Within HISS, an O vacancy with added H and OH near the interface of HfO2/SiO2 on Si(001) (0.1 Å into the amorphous SiO2 from interface 1, the upper (001) face of Si against SiO2) (remark: one site in one model; a metastable level in HSE06; a lower structure may be missing; the same calculation in HSE06 missed its lab check) is found to have a thermodynamic charge-state transition energy (+2/+1) from the top of the silicon valence band of 0.17 eV. interstitial H near the interface of nitrided SiO2 on Si(110) (9.4 Å into the Si from interface 1, bonded to 2 Si at charge +1, bonded to 1 Si at charge -1) was studied in r²SCAN (remark: one site in one model; a metastable level in HSE06; its depth differs with its charge; the same calculation in HSE06 missed its lab check), where its thermodynamic charge-state transition energy (0/-1) from the top of the silicon valence band equals 0.55 eV. Within r²SCAN, a Si vacancy with added H near the interface of Si4O5N2 on Si(001) (3.4 Å into the Si from interface 1) (remark: one site in one model; the same calculation in HSE06 missed its lab check) is found to have a thermodynamic charge-state transition energy (0/-1) from the top of the silicon valence band of 0.52 eV. Within TASK, a Si vacancy near the interface of HfO2 on Si(001) (0.3 Å into the Si from interface 2, the lower (001) face of Si against HfO2, at a site bonded to 2 O + 2 Si) (remark: one site in one model; includes a wider rearrangement of the stack; the same calculation in HSE06 missed its lab check) is found to have a thermodynamic charge-state transition energy (+2/0) from the top of the silicon valence band of 0.10 eV.